According to PBEsol+D3, a free-standing 2D crystal of Po2Bi2S has a ΔHf of -0.16 eV per atom. According to PET-MAD-S 1.6 (machine-learned potential), CaMgTaN3 (C2) has a compression modulus of 133 GPa. At the LDA level, MnCo3Al2Ga2 (No. 99) (2 + 2 superlattice) shows an atomic volume of 11.4 A^3/atom. According to optPBE-vdW, a free-standing 2D crystal of InSb2Te4 (two layers, parallel, Te over Sb) has an interlayer binding energy of the bilayer of 0.329 J/m². According to MS0, Ru3Co2Cu (No. 156) has a theoretical E_gap of 0.00 eV. According to HSE06, Ti2TaNbBi2 (No. 11) (2 + 2 superlattice) (remark: doubtful: the average over energy may be far from the value at the Fermi level itself, and can even change the other way) has a D(E) averaged from about 0.4 eV below to about 0.4 eV above EF of 0.430 states/eV per atom. At the r2SCAN level, Zn4Ga2MgAl (C2/m) (1 + 1 superlattice) shows an atomic volume of 16.0 A^3/atom. According to PBEsol, MgAlY6C2 (No. 123) (1 + 1 superlattice) has a compression modulus of 76 GPa. At the PBEsol level, HfZrNi2Cu2Al2 (No. 164) (2 + 2 superlattice) shows a D(E) averaged from about 0.4 eV below to about 0.4 eV above EF of 0.508 states/eV per atom. At the AM05 level, Zr2CuP2 (No. 194) (remark: doubtful: it includes the strain energy of another functional's geometry) shows a ΔHf of -1.12 eV per atom. At the PET-OMAD-S (machine-learned potential) level, Ca2Pt2Al (No. 71) shows an atomic volume of 20.7 A^3/atom. At the r2SCAN level, SiGeO4 (No. 82) (1 + 1 superlattice) shows an electron effective mass of 0.54 m0. According to r2SCAN, Er2SbSe (R-3m) has a theoretical E_gap of 0.00 eV. According to r2SCAN, Ba2AgAuIn (No. 59) (2 + 2 superlattice) has an atomic volume of 31.2 A^3/atom. At the HSE06 level, CsAuSeS (No. 10) (4 + 4 superlattice) shows a mean nearest-neighbour (NN) distance of sulfur for a coordination number of 2 of 2.378 Å and a mean nearest-neighbour (NN) distance of selenium for a coordination number of 2 of 2.469 Å. At the HSE06 level, CoB (cobalt monoboride) (No. 62) shows a ΔHf of -0.11 eV per atom. According to HSE03, Ti3Pb (No. 223) has a theoretical E_gap of 0.00 eV. According to HSE06, Ga2In2PAs3 (No. 25) has an atomic volume of 25.0 A^3/atom. At the SevenNet-l3i5 (machine-learned potential) level, CaPbCu4O6 (Pmm2) (1 + 1 superlattice) shows an atomic volume of 13.6 A^3/atom. At the mBEEF level, Zr4RhAg (No. 65) shows a D(E) averaged from about 0.4 eV below to about 0.4 eV above EF of 0.623 states/eV per atom. According to HSE06, K6OSeS (No. 156) (1 + 1 superlattice) (remark: doubtful: it includes the strain energy of another functional's geometry) has a ΔHf of -1.07 eV per atom. According to HSE06, MgGeSbAs (No. 24) (3 + 3 superlattice) has an atomic volume of 27.8 A^3/atom. According to PET-OMat-S (machine-learned potential), CoNi3Se2S2 (No. 111) (2 + 2 superlattice) has a compression modulus of 38 GPa. According to HSE06, TiNbAl2 (P4/mmm) (1 + 1 superlattice) has a single-crystal elastic constant C33 of 224.4 GPa, a single-crystal elastic constant C44 of 124.7 GPa, a Poisson's ratio (Hill) of 0.255, a polycrystalline longitudinal elastic wave velocity vl of 7.052 km/s, an aggregate shear-wave velocity VS of 4.044 km/s and a Debye temperature derived from elastic moduli of 527.5 K. According to PBEsol, Fe2CoNi2Ir7 (No. 35) (2 + 2 superlattice) has a mass per unit volume of 17.81 g cm⁻³, an avg. NN distance rNN of 2.550 Å, a lattice parameter along the a axis of 5.250 Å, a unit-cell parameter b of 15.65 Å, a c lattice constant of 7.412 Å and a mean nearest-neighbour (NN) distance of iron for a coordination number of 12 of 2.596 Å. At the LDA level, CsSrSb (No. 129) shows a theoretical E_gap of 1.06 eV. At the rSCAN level, BaAu2Ga2 (P4/nmm) shows a ΔHf of -0.61 eV per atom. At the HSE06 level, TaMo3 (No. 225) shows a theoretical E_gap of 0.00 eV. At the r2SCAN level, CoZnGe (No. 38) shows a ΔHf of -0.02 eV per atom. At the r2SCAN level, In2Ga2AsPSb2 (No. 3) (1 + 1 superlattice) shows a mean nearest-neighbour (NN) distance of phosphorus for a coordination number of 4 of 2.522 Å and a mean nearest-neighbour (NN) distance of arsenic for a coordination number of 4 of 2.589 Å. At the HSE06 level, Zn2SiGeP2Sb2 (No. 1) (2 + 2 superlattice) shows a mean nearest-neighbour (NN) distance of germanium for a coordination number of 4 of 2.488 Å. According to r2SCAN, Pb3SeSI2 (No. 8) (1 + 1 superlattice) has a mass per unit volume of 6.401 g cm⁻³, an avg. NN distance rNN of 2.965 Å, a lattice parameter along the a axis of 14.28 Å, a unit-cell parameter b of 4.351 Å, a c lattice constant of 8.346 Å and a conventional unit-cell parameter β of 99.15 °.